A neutral Ag-on-Pt antisite (next to 3 Ag and 9 Pt) in Pt3Ag in C2/m (36-atom cell, Ag-rich) was studied in MACE-MPA-0 (machine-learned potential), where its formation energy E_f equals 0.2 eV.